Calculated properties

compound  symmetry  case  functional  remark  E_a(D_f.u., ∥ b, 300 °C) for net transport of whole formula units, non-tracer [eV]  log10 D_b of whole formula units (D_b in cm²/s, net transport along b, not tracer) at 100 °C  log10 D_b of whole formula units (D_b in cm²/s, net transport along b, not tracer) at 300 °C  log10 D_b of whole formula units (D_b in cm²/s, net transport along b, not tracer) at 400 °C
Al6Re  Cmcm  0.2 at% Al above stoichiometry  RPBE + transition-state theory with r2SCAN vibrations  the same calculation in r2SCAN missed its lab check on diffusion in compounds; a lower path may exist; may not be converged with the cell's size  4.01  -55.7  -36.8  -31.6